r2SCAN predicts that the (100) surface of triclinic cupric tungstate (t_film = 4.6 Å) (remark: not the ground state) has an electron affinity of 4.79 eV. r2SCAN+SOC predicts that a tin-for-scandium substitution (Sn_Sc) in NaCl-type scandium monosulphide (on 1 of 16 sublattice sites) has a substitution energy of 4.72 eV. HSEsol predicts that V4WZr (F-43m) has a density of states within about 0.4 eV of the Fermi level of 0.932 states/eV per atom. rMS-RPBEl predicts that the (100) surface of CuNiP2Sr (I-4m2) (t_film = 8.0 Å) has a density of states within about 0.2 eV of the Fermi level of 0.507 states/eV per atom. r2SCAN+SOC predicts that La3YSn4 (Cm) has a formation energy of -0.90 eV/atom. r2SCAN predicts that the (11-20) surface of BaNiGe2 (R-3m) (8.1 Å film) has a surface energy of 0.72 J/m2. PBEsol+DMFT gives CoCuTi2 (P4mm) a largest lasting moment of a d shell in the paramagnet of 0.494 μB, a largest instantaneous moment of a d shell of 1.669 μB and a mass enhancement of the quasiparticles of 1.541. r2SCAN gives Fe5Sn (P-3m1) a lattice constant a of 4.176 Å, a lattice constant c of 5.234 Å, a density of 8.360 g/cm³, a mean distance to the nearest neighbour of 2.486 Å and a shortest distance between two atoms of 2.432 Å. PBEsol predicts that the (110) surface of Ru3ZnSi2 (P4/mmm) (8.2 Å film) has a surface energy of 2.21 J/m2. PET-MAD-S 1.6 (machine-learned potential) predicts that Bi substituting for S in Sn3Ge2S2Se8 (P-3m1) (1 in 6) (remark: doubtful: it includes the strain energy of another functional's geometry) has a substitution energy of 2.94 eV. PET-OMat-S (machine-learned potential) gives a neutral native copper interstitial (Cu_i) in BaCuIrRh (R3m) (vs. pure elements, 32 atoms/cell) a formation energy of 1.00 eV. PBEsol gives the (100) surface of CaGeNi (P4/nmm) (t_film = 12.4 Å) a work function of 3.35 eV. r2SCAN gives W substituting for In in zinc-blende InSb (F-43m) (1 in 16) a lattice constant a of 6.541 Å, a mean distance from the doped site to its 4 nearest neighbours of 2.650 Å and a change in volume per atom of -0.714 %. r2SCAN predicts that the (100) surface of BaSb2Zn2 (P4/nmm) (t_film = 5.0 Å) has a surface energy of 0.43 J/m2. r2SCAN gives AlBaCuSi2 (I-4m2) a density of states within about 0.2 eV of the Fermi level of 0.208 states/eV per atom. PBEsol predicts that the (110) surface of Sc2Ag2Al (Cmmm) (8.4 Å film) has a calculated band gap of 0.00 eV. r2SCAN+D3(BJ) gives a neutral Se vacancy (site 5 of 5) in MgZn6Se5Te2 (R3m) (42-atom cell, from the pure elements) (remark: doubtful: it includes the strain energy of another functional's geometry) a formation energy of 4.34 eV. optPBE-vdW gives Y substituting for La in LaNiCu2 (P63/mmc) (25% Y) a density of states within about 0.4 eV of the Fermi level of 0.723 states/eV per atom. r2SCAN gives a neutral silicon monovacancy (V_Si) (11-fold site) in Fe2Si3 (P-3m1) (calculated in a cell of 30 atoms) a mean outward shift of the defect site's first shell of neighbours of -0.010 Å and a largest shift of a host atom of 0.124 Å. AM05 predicts that a copper-for-iridium substitution (Cu_Ir) in IrMgTaZn (F-43m) (on 1 of 8 sublattice sites) (remark: doubtful: it includes the strain energy of another functional's geometry) has a substitution energy of 2.08 eV. HISS predicts that the (100) surface of AgAl2Cu4 (I4/mmm) (t_film = 4.5 Å) (remark: doubtful: it includes the strain energy of another functional's geometry) has a surface energy of 1.47 J/m2. SevenNet-0 (machine-learned potential) gives the (11-20) surface of BGaN2 (P3m1) (t_film = 8.6 Å) a surface energy of 0.33 J/m2. HSE06 gives SSc2Se (R3m) (remark: doubtful: the average over energy may be far from the value at the Fermi level itself, and can even change the other way) a density of states within about 0.4 eV of the Fermi level of 0.218 states/eV per atom. r2SCAN gives the (010) surface of Pd4Te (Fdd2) (6.6 Å film) a work function of 4.51 eV.